First-principles data

CrNiB in C2/m; DFT-r2SCAN; net magnetization: 0.00 μ_B/atom
TlEuBr3 in Cmcm; r2SCAN+rVV10; net magnetization: 1.40 μ_B/atom
RbNiPdF6 in C2; r2SCAN+U; net magnetization: 0.33 μ_B/atom
Ta2V3W6 in C2/m; DFT-r2SCAN; net magnetization: 0.07 μ_B/atom
Co13Rh3 in P-6m2; DFT-r2SCAN; net magnetization: 1.71 μ_B/atom
Ca2Mn(BO3)2 in C2/m; r2SCAN+U; net magnetization: 0.00 μ_B/atom
Fe8GaGe2 in Immm; DFT-r2SCAN; net magnetization: 1.83 μ_B/atom
K2Ag2UTe4 in C2/m; r2SCAN+rVV10; net magnetization: 0.00 μ_B/atom
UNb3O10 in Fddd; r2SCAN+U; net magnetization: 0.07 μ_B/atom
La8RhSb2 in C2/m; DFT-r2SCAN; net magnetization: 0.00 μ_B/atom
ZrRu4Zn2Ge in P4/mmm; DFT-r2SCAN; net magnetization: 0.14 μ_B/atom
KCu(HSeO3)2Cl in P2/c; r2SCAN+U; net magnetization: 0.00 μ_B/atom
Eu2IrH5 in I4mm; DFT-r2SCAN; net magnetization: 1.75 μ_B/atom
Cs3TlNi2F9 in P-3m1; r2SCAN+U; net magnetization: 0.00 μ_B/atom
AcCrOSe2 in C2/m; DFT-r2SCAN; net magnetization: 0.00 μ_B/atom
TaVGe in P4/nmm; DFT-r2SCAN; net magnetization: 0.00 μ_B/atom